According to r2SCAN meta-GGA, In4Au11AgPd20Ti4 (P4/mmm, no. 123) has a ΔHf of -0.44 eV atom⁻¹.